Computed values

Task: estimate the PBEsol result for Mg2GaAsN4 (space group No. 31).
Answer: energy of formation -0.56 eV per atom

Q: What does PBEsol give for SrMgZnN2 (space group No. 107)?
A: The energy of formation is -0.40 eV per atom.